GaAl3N2P2 in Pm, neutral P vacancy (next to 4 Al), 32-atom cell by PBE -> calculated widest gap near the Fermi level 0.331 eV, calculated gap between filled and empty levels 0.000 eV
Al1 Ga2 In3 N6 in P3m1, trigonal, point defect V_{N}⁰ (site 2 of 6), 36 atoms/cell by PBEsol -> calculated widest gap near the Fermi level 0.573 eV, calculated gap between filled and empty levels 0.000 eV